First-principles data

We ran PBEsol ΔSCF on r2SCAN+rVV10 geometries on a surface Ta atom (bonded to 5 N, and to S of the adsorbate; 0.6 Å below the adsorbate-free surface's top heavy atom) beside reacted SF6 (split into F2S (on Ta) and 4 × F (on Ta)) on distorted, bare (100) slab of cubic TaN (adsorbate coverage of 0.65 per nm²) (remark: its lab check passed, but had no case like this; the thin slab distorts; the surface is metastable, as it has a lower form; the slab is probably too thin, so it may be 0.4 eV off; other products may be lower) and found that its tantalum 4f7/2 core-electron binding energy shift (ΔCEBE) from the same level in the substrate is -0.37 eV.

We ran DFT (PBEsol) on sphalerite-type AlN with Sc occupying 16.7% of the cation sublattice (σ = 0, single SQS configuration, Al₄₀Sc₈N₄₈) (remark: the same calculation in HSE06 missed its lab check) and found that its calculated band gap (counting any defect levels) is 3.05 eV.

When single Fe atom on suspended single-layer GaSe with one V_Se in the top face is calculated with r2SCAN+rVV10 (remark: this method missed its lab check), the maximum binding energy over all sites, relative to the free atom (positive = bound) is 4.53 eV, the saddle-point energy for permeation relative to the free atom is -1.90 eV, the energy of the Fe atom at its global minimum site, bulk Fe as reference is 0.35 eV, the ΔETS for passing through the sheet (ref. bulk Fe) is 2.99 eV, the most favourable site energy, adatom on the perfect sheet taken as zero is -3.80 eV and the energy of the penetration transition state referenced to the adatom on the pristine sheet is -1.17 eV.

When a neutral V atom interacting with a neutral Ta atom in vacuum (lowest-energy state found, with respect to the isolated atoms) is calculated with scalar-relativistic LDA (remark: not checked against measurements; lacks spin-orbit coupling, which matters here), the energy relative to the separated atoms at R = 1.6 Å is -1.971 eV, the energy relative to the separated atoms at R = 1.8 Å is -4.990 eV and the energy relative to the separated atoms at R = 2 Å is -5.324 eV.

We ran r2SCAN ΔSCF on r2SCAN+rVV10 geometries on a Cl atom (in Cl3Zr; bonded to Zr; accepting an H bond from N; one of 2 alike) of the adsorbed product of the step N-H* + ZrCl4 → N-ZrCl3* + HCl on β-Si3N4(0001) with 6.0 NH2 and 6.0 NH per nm² (coverage 0.67 per nm²) (remark: its lab check passed, but had no case like this; the product may have lower forms) and found that its binding energy Eb of the chlorine 2p3/2 level with respect to the vacuum level of the surface without adsorbates (calibrated to one measured line) is 201.53 eV.

We ran transition-state theory on HSE06-D3(BJ)//r2SCAN+rVV10 on the reaction O-Hf(OMe)3* → O-HfH(OMe)2* + H2C=O (β-hydride elimination; following O-H* + Hf(OMe)4 → O-Hf(OMe)3* + MeOH; the grafted Hf is bonded to one O and one OH of the surface) on α-cristobalite SiO2(101) with 4.9 single silanols per nm² (1.63 nm² cell) (remark: not checked against measurements; the products lie above the transition state; the saddle may be that of another motion) and found that its log10 of k in 1/s for the activated step at a temperature of 100 °C is -20.2, its log10 of k in 1/s for the activated step at a temperature of 200 °C is -13.2, its log10 of k in 1/s for the activated step at a temperature of 300 °C is -8.7 and its log10 of k in 1/s for the activated step at a temperature of 400 °C is -5.5.

When the H-transfer step from adsorbed HN(CH₃)₂ to the Ru(0001) surface, HN(CH₃)₂* → N(CH₃)₂* + H* is calculated with optB88-vdW//rev-vdW-DF2 (remark: not checked against measurements), the ΔE of reaction with adsorbates at infinite separation is -0.13 eV.

We ran vdW-DF2 on CF2 adsorbed on bare NiAl(110) (coverage 1.08 per nm², intact) (remark: at best metastable, as a reacted form is lower in r2SCAN+rVV10) and found that its minimum C-Ni distance between adsorbate C and surface Ni is 1.83 angstrom.

We ran RPBE on rescaled r2SCAN geometries on a free-standing 0.54 nm thick (010) film of PtSi (Pnma) (3 atomic layers, 300 K, current along [001]) (remark: not checked against measurements) and found that its width-normalized ballistic conductance is 3.13 G₀/nm, its Sharvin conductance per unit area is 0.443 ×10¹⁵ S/m², its ballistic conductance per unit area relative to bulk is 1.15 and its conductivity ratio σ/σ_bulk assuming equal, constant relaxation times is 0.739.

We ran RPBE on substitutional P on the Ni site at the NiAl(110)/Ru(0001) coincidence interface (one solute atom per 0.93 nm², with Ru strained -0.2% and -2.2% to fit a 8:15 surface-cell match at 30° rotation) (remark: the same calculation in r2SCAN missed its lab check; an idealized interface, with no sites tried inside the Ru; the conductor would break within itself first) and found that its effect of solute on work of separation, per solute atom, Rice-Wang (positive = cohesion-enhancing, negative = embrittling), Ru-side fracture surface carrying the solute is -0.84 eV.

We ran DFT (r2SCAN) on substitutional B on the C site at the Lomer dislocation core in C (Fd-3m, cubic) (Burgers vector 1/2⟨110⟩, line along ⟨110⟩, glide plane (001), core structure: 5/7 ring, one defect per 10.1 Å of line) (remark: the crystal between the cell's cores is strongly sheared) and found that its d_min(B–X) in bulk, X = any neighboring atom, charge state -1 is 1.58 angstrom and its net charge on the boron atom from Löwdin population analysis, for the bulk defect with total charge -1 is -0.03 e.

When gaseous IrCp(C2H4)(CO)⁺ (doublet, cation of: carbonyl(cyclopentadienyl)(ethylene)iridium) is calculated with ωB97X-D3(BJ), the smallest iridium–carbon internuclear separation (central atom to ligand) is 1.909 angstrom, the longest Ir–C distance from the central atom to a ligand is 2.247 angstrom, the C-Ir-C2H4 angle is 94 degrees, the C–Ir–Ct angle (Ct = cyclopentadienyl centroid) is 131 ° and the C2H4-Ir-Cp angle is 130 degrees.

We ran r2SCAN+rVV10 on perovskite-type SrTiO₃ in which zinc replaces 1 of the strontium atoms in 4 formula units (stress-free, space group Pm, pseudocubic axes a ≤ b ≤ c) (remark: not checked against measurements) and found that its a is 3.815 angstrom, its b lattice parameter is 3.849 angstrom, its c is 3.987 angstrom, its V_cell/Z is 58.52 Å3, its mean octahedron–anion–octahedron bond angle is 157.3 ° and its greatest deviation of any interaxial angle from 90° is 1.7 °.

We ran detailed balance with unit sticking on r2SCAN+rVV10//rev-vdW-DF2 on cyclo[CH(SiI3)CHCHCHCH] adsorbed on Ni/Si-terminated NiSi(010) (axes b < a < c) (remark: the same calculation in rev-vdW-DF2 missed its lab check on binding energies) and found that its desorption rate constant at 200 °C, log10(k/s⁻¹) is -11.0, its desorption rate constant at 300 °C, log10(k/s⁻¹) is -5.5 and its desorption rate constant at 400 °C, log10(k/s⁻¹) is -1.7.

We ran PBE0-D3(BJ)/SMD//B3LYP-D4 on the aqueous oxidation of the Si-Si bond of Si(OSiH3)2(SiH3)-SiH3 (a cluster model of silicon under its native oxide) by H2O2 (3 additional explicit water molecules, 1 M etchant, stepwise oxidation) (remark: this method missed its lab check; in ωB97M-V/SMD it lies below a neighboring minimum, so is no barrier from that side) and found that its G_rel of the Si–O bond-forming, H-transfer transition state TS1 (25 °C, zero at separated reactants) is 65.8 kJ/mol.

We ran PBE0-D3(BJ) on r2SCAN+rVV10 geometries on the reaction Si-CH3 + HCl → Si-Cl + CH4 of one molecule with one Si-CH3 bond in organosilicate glass (SiCOH) with two methyl groups to three Si (modelled as Si27C18O45H54) (at one 1.85 Å bond picked for a low product, with the attacked Si bonded to 3 O and 1 C, and the leaving C to 3 H and 1 Si at angles of 111°, 111° and 111° to the bond) (remark: the glass is a bond-switching model) and found that its calculated Γ-point band gap of the cell before the molecule is introduced is 7.97 eV, its calculated zone-centre energy gap of the cell before the neighbouring molecule reacts is 8.02 eV, its calculated zone-centre energy gap of the cell at the reaction's saddle point is 5.65 eV and its calculated supercell band gap at Γ in the product state is 8.02 eV.